Simulation summary

Crystal, Space group, Method, Result
TlMgAg₄La₂, P4/mmm, DFT-r2SCAN, volume 23.8 Å³/atom
NbBiCa₂O₆, P4/mmm, DFT-PBE, formation energy -2.10 eV/atom